Calculated properties

one O₂ molecule on suspended single-layer hexagonal BN containing a triangular four-atom vacancy, one N and its three neighbours removed, with 6 edge atoms each passivated by a single H, at the TS for diffusion through the layer | r2SCAN+rVV10 | centre-of-mass distance to the sheet's mid-plane 0.04 Å | in-plane c.m. offset from the middle of the defect 0.15 Å | acute inclination of the molecular axis to the sheet normal 26 ° | Bader net charge Q_mol on the molecule -0.11 e | nearest O–H distance (O in the molecule, H in the sheet) 1.87 Å | O–O separation within the guest molecule 1.233 Å
one NO molecule on free-standing graphene with a six-atom hole (one ring) whose 6 rim atoms each carry one H, chemisorbed | r2SCAN+rVV10 (remark: bonds of the sheet break open; the molecule pulls one of the sheet's atoms from its place; one such state, which may not be the lowest) | centre-of-mass distance to the sheet's mid-plane 0.51 Å | in-plane c.m. offset from the middle of the defect 1.49 Å | angle between the line from the molecule's N to its O and the normal that points away from the sheet 78 degrees | Bader net charge Q_mol on the molecule -1.32 e | nearest N–C distance (N in the molecule, C in the sheet) 1.42 Å | nearest N–H distance (N in the molecule, H in the sheet) 1.03 Å